Calculated properties

Tl3NiMn2Cl9 [P-3m1] was studied in hybrid DFT (HSE06), where its calculated Eg equals 3.72 eV.

La2SF4 [R-3m] was studied in hybrid DFT (HSE06), where its calculated Eg equals 4.85 eV.

Within r2SCAN+rVV10, K2Cd2SeS2 [C2/m] is found to have a calculated Eg of 1.22 eV.

Within DFT (r2SCAN), Ag3ZnGa [C2/m] is found to have a calculated Eg of 0.00 eV.